Task: estimate the DFT-PBE result for cubic ordered Mg0.75Zn0.25Te (P-43m).
Answer: volume 33.2 Å³ per atom

Q: What does DFT (LDA) give for cubic ordered InAs0.75P0.25 (P-43m)?
A: The volume is 27.0 Å³ per atom.